Simulation summary

Within r2SCAN meta-GGA, Pd8Bi4Se (Pmm2) is found to have a mean Bader atomic volume of palladium of 17.9 Å³, a mean Bader atomic volume of bismuth of 21.8 Å³ and a mean Bader atomic volume of selenium of 21.6 Å³.
CaCu4Al2 (I4/mmm) was studied in r2SCAN meta-GGA, where its formation energy from the elements equals -0.25 eV/atom.